DFT results

Calculations on CuAgF5 (No. 2) with r²SCAN yield a magnetization M of 0.00 μ_B/atom. Calculations on NaGeVO5 (No. 14) with r2SCAN+rVV10 yield a magnetization M of 0.00 μ_B/atom. With r2SCAN+U, we obtain for K5CuO2(O2) (Cccm) a magnetization M of 0.00 μ_B/atom. With r2SCAN+U, we obtain for VHfO4 (No. 14) (remark: the magnetic order is undecided) a magnetization M of 0.17 μ_B/atom. With r²SCAN, we obtain for Ga3Zn (No. 221) a magnetization M of 0.00 μ_B/atom. Calculations on Rh2WO6 (P-31m) with r²SCAN yield a magnetization M of 0.00 μ_B/atom. Calculations on Sc2GeSe4 (No. 166) with r²SCAN yield a magnetization M of 0.00 μ_B/atom. With r2SCAN+U, we obtain for Mg2Ni3O8 (P63mc) a magnetization M of 0.00 μ_B/atom. With HSE06, we obtain for KP3 (P1) a magnetization M of 0.00 μ_B/atom. With r²SCAN, we obtain for In2N (P-3m1) a magnetization M of 0.00 μ_B/atom. Calculations on Zn2Pr3Ca (No. 123) with r²SCAN (remark: 4f moments left out) yield a magnetization M of 0.00 μ_B/atom. Calculations on ScHfCu (I4mm) with r²SCAN yield a magnetization M of 0.21 μ_B/atom.